* gaseous OsH4⁺, doublet, cation of: osmium tetrahydride: ωB97X-D3(BJ) net atomic charge of osmium in the Hirshfeld scheme 0.72 e, q_Hirshfeld per H atom 0.07 e, Hirshfeld spin density on Os 0.98, Hirshfeld spin population per H atom 0.00
* α-alumina (space group R-3c), yttrium replacing aluminum, charge +1, spin 1/2, about C1 symmetry, nucleus: O with 4 Al at 1.84 to 1.98 Å, 2.71 Å from the atom with the most spin: HSE06 integrated p spin density inside the atomic PAW sphere 0.025 electrons
* Zr substituting for Al at the Σ3 (111)[1-10] symmetric tilt grain boundary in CsCl-type NiAl, substituting on the most open Al site, one solute atom per 0.57 nm²: r²SCAN (remark: not checked against measurements) ΔE_seg from a substitutional site in bulk NiAl (negative = attractive) -1.05 eV
* otherwise H-terminated Si(110), reaction Si2H6(g) → Si2H5* + H* (dissociative adsorption; Si2H5 goes to the Ge atom and H to the Si atom) at two bonded surface atoms (bare Si and bare Ge), 1.25 nm² cell: transition-state theory on r²SCAN+rVV10 (remark: this method missed its lab check on barriers) log10 of the rate coefficient in s⁻¹ for crossing the barrier out of the adsorbed state at 800 °C 10.5, log10 of the rate coefficient in s⁻¹ for crossing the barrier out of the adsorbed state at 1000 °C 10.8
* α-quartz SiO2 (space group P3221), P on Si's site, net spin 0 μB at charge +1 and 1 μB at charge 0: HSE06 (remark: one charge is never the lowest (negative U); from an extrapolated curve; such barriers missed their lab check, and real ones can be far lower) ΔEb for electron capture, q = +1 (classical, from potential energy curves along the configuration coordinate) 0.49 eV, Marcus activation energy for electron capture by the defect in charge state +1 0.41 eV, Marcus barrier for hole capture in charge state 0 0.38 eV
* OH adlayer on the Ir(211) surface, 1.09 nm² cell: r²SCAN+rVV10//rev-vdW-DF2 (remark: at best metastable in rev-vdW-DF2) mean formation energy per adsorbate at 11.0 per nm², against H2O(g) and H2(g) -0.39 eV
* gaseous AsO, name: arsenic monoxide: ωB97M-V without VV10//ωB97X-D3(BJ) (remark: not checked against measurements) mean static electronic polarisability 4.78 Å³
* N(CH3)2 detachment step on Al–Ir-terminated IrAl(110) (AlCp(N(CH3)2)2* → AlCp(N(CH3)2)* + N(CH3)2*): r²SCAN+rVV10//rev-vdW-DF2 (remark: the same calculation in rev-vdW-DF2 missed its lab check) forward activation barrier from the adsorbed reactant 1.17 eV, Ea,app (from the gas-phase reactant) -3.04 eV
* N on O's site in amorphous In-Ga-Zn oxide (In:Ga:Zn = 1:2:1), at an O site originally bonded to Ga at 1.84 Å, Zn at 1.88 Å, Ga at 1.88 Å: HSE06 (relaxed in HSE06) (remark: a learned potential made the glass; not checked against measurements, and a related check on crystals missed; one site in one model; may include the glass's own relaxation) effective U of the defect -0.64 eV
* gaseous MoI5, name: molybdenum pentaiodide: CCSD(T)//ωB97X-D3(BJ) (remark: not checked against measurements; a ground state's spin is unsure) adiabatic ionization energy (AIE) including structural rearrangement of the cation 8.07 eV
* CH4 adsorbed on Si(100)-(2×1), with one OH and one H on each dimer, and every OH on the same side of the row, coverage 0.85 per nm², intact: ωB97M-V//r²SCAN+rVV10 (remark: not checked against measurements) adsorbate binding energy Eb (more negative = stronger binding) -0.15 eV
* amorphous In2O3 (a-In2O3), O atom (bonded to 4 In; 3.24 Å from the defect) at interstitial H (charge -1; as a hydroxyl; nearest metals In at 2.6 Å, In at 2.7 Å, In at 2.8 Å, In at 2.8 Å and In at 3.1 Å): LAK on r²SCAN geometries (remark: such values missed their lab check; a learned potential made the glass; it may ionize in a larger cell; metals trap two of the electrons, and in HSE06 such forms are almost never as stable as charge +1; includes a lasting rearrangement of the glass) ¹⁷O quadrupole coupling C_Q (eQV_zz/h) -1.65 MHz
* surface dissociation step SiCl3* + * → SiCl2* + Cl* on Ni/Si-terminated NiSi(111): harmonic transition-state theory on RPBE//rev-vdW-DF2 log10 k_fwd (s⁻¹) at 200 °C 9.5, log10 k_fwd (s⁻¹) at 300 °C 10.1, log10 k_fwd (s⁻¹) at 400 °C 10.5, log10 of the reverse reaction rate per site in s⁻¹ at unit coverages and 300 °C 4.8
* self-trapped holes (a peroxide at charge +2) in amorphous In-Ga-Zn oxide (In:Ga:Zn = 3:2:1), on atoms within a few Å of an O site at the top of the valence band, originally bonded to Zn at 1.90 Å, Ga at 1.90 Å, Zn at 1.97 Å, In at 2.18 Å, Fermi level at the conduction band minimum, against the perfect film: DD-PBE0 (remark: a learned potential made the glass; not checked against measurements, and a related check on crystals missed; a single hole may be bound too weakly; one site in one model; includes a lasting rearrangement of the glass) defect formation energy, q = +1 2.05 eV
* gas-phase reaction NbO(NEt2)3 → NbO(NEt2)2 + NEt2: ωB97M(2)//PBE0-D3(BJ) (remark: not checked against measurements) DH_298 (bond dissociation enthalpy) 355.9 kJ/mol
* amorphous In-Ga-Zn oxide (In:Ga:Zn = 3:1:1), O atom (of a hydroxyl; neighbours In at 2.20 Å (which has 6 O), In at 2.24 Å (6 O); H at 0.970 Å; 0.97 Å from the defect) at interstitial H (charge -1; as a hydroxyl; nearest metals In at 2.6 Å, In at 2.6 Å, In at 3.2 Å, Ga at 3.3 Å and Zn at 3.7 Å): LAK ΔSCF on r²SCAN geometries (remark: a learned potential made the glass; metals trap two of the electrons, and in HSE06 such forms are almost never as stable as charge +1; without the cell's charged background, about 0.2 eV higher per unit of positive charge) XPS chemical shift ΔEb of the O 1s level relative to its mean in the defect-free film 1.63 eV